hexagonal GeSb₂Te₄ (space group R-3m) | RPBE | calculated band-gap energy: 0.00 eV
SrAg₂Hg (space group Cmcm) | r2SCAN+SOC | near-Fermi-level density of states (DOS, window half-width ≈ 0.2 eV): 0.401 states/eV per atom
Pb₄GeSn₃ (space group P2), uniaxial strain ε = -1% along [001] | r²SCAN | mean atomic volume: 36.7 Å³ per atom
InGaN₂ (space group Pmc2₁) | PBE+D3(BJ)+SOC (remark: doubtful: it includes the strain energy of another functional's geometry) | formation enthalpy: -0.37 eV/atom
La₂OSe₂, ultrathin sheet | r²SCAN | average two-dimensional elastic modulus E2D: 163.6 N/m
Cd4S3Se (space group C2/m), -0.5% biaxial strain in the (001) plane | r²SCAN | cell parameter a: 12.88 Å | unit cell dimension b: 3.883 Å | c-axis length: 6.791 Å | mass per unit volume: 6.206 g/cm3 | nearest-neighbor distance averaged over all atoms: 2.720 Å | minimum distance from Se to its nearest neighbors: 2.804 Å
Al₂Cd (space group I4/mmm) | PBE+D3(BJ) | formation enthalpy: 0.12 eV/atom
CoCuSn₂ (space group Pnnm) | RPBE | mean atomic volume: 18.5 Å³ per atom
Lu2ZrN2S2 (space group P-6m2) | GGA-PBE | mean atomic volume: 18.2 Å³ per atom
Cu₄OS (space group P-43m) | rSCAN (remark: doubtful: it includes the strain energy of another functional's geometry) | formation enthalpy: -0.30 eV/atom
MnFeCo₃Ni₃ (space group P4mm) | rSCAN | net magnetic moment μ: 1.71 μ_B/atom
Ti₂Pt₂GeSi (space group P-4m2), +1.5% biaxial strain parallel to (001) | DFT-LDA (remark: without LO-TO splitting) | ω_max(Γ): 350 1/cm
Hf₄MnSb (space group P4/mcc) | GGA-PBE | mean atomic volume: 21.0 Å³ per atom
RuCoNi₂Al₄ (space group R-3m), -1.6% biaxial strain parallel to (0001) | PET-OMat-S (machine-learned potential) | elastic strain energy: 7.416 meV/atom | ⟨σ∥⟩ (tension positive): -6.145 GPa
NiClI, ultrathin sheet, biaxial in-plane strain ε = +2.4% | rSCAN (remark: doubtful) | VBM depth below vacuum: 5.53 eV
Hg₄Ga₄SSe₇ (space group P3m1), at 2 GPa | rev-vdW-DF2 | mass per unit volume: 7.248 g/cm3 | nearest-neighbor distance averaged over all atoms: 2.556 Å | avg. 1NN shell distance (Hg site): 2.694 Å
Hg4PbSiP4 (space group Amm2) | PET-MAD-S 1.6 (machine-learned potential) (remark: doubtful: it relaxed to a cell whose proportions differ from the given one's by over 8%) | mean atomic volume: 24.1 Å³ per atom
Cu₂PBr (space group P3m1) | PBE+D3(BJ) | mass per unit volume: 5.306 g/cm3 | nearest-neighbor distance averaged over all atoms: 2.330 Å | cell parameter a: 3.822 Å | c-axis length: 17.66 Å | avg. 1NN shell distance (P site): 2.221 Å
Mg₂Zn₅O₇ (space group R3m), at 4 GPa | DFT-LDA | mean atomic volume: 11.3 Å³ per atom
Cd2Zn2S3Se (space group P3m1), +1.5% biaxial strain in the (0001) plane | MACE-MPA-0 (machine-learned potential) (remark: without LO-TO splitting) | ω_max(Γ): 299 1/cm
W₂MoO₉ (space group Cmmm), +3.6% biaxial strain parallel to (001) | PBE0@PBE | calculated band-gap energy: 2.42 eV
ZrPtS₄ (space group P2/m), uniaxial strain ε = -1% along [010] | PET-OMAD-S+D3(BJ) (machine-learned potential) | elastic strain energy: 0.727 meV/atom | uniaxial stress (tension positive): -1.327 GPa
VTaNbC₃ (space group I4mm) | DFT-LDA | near-Fermi-level density of states (DOS, window half-width ≈ 0.2 eV): 0.412 states/eV per atom
HgZn₃Se₄ (space group Cm) | MACE-MPA-0 (machine-learned potential) | B0: 51 GPa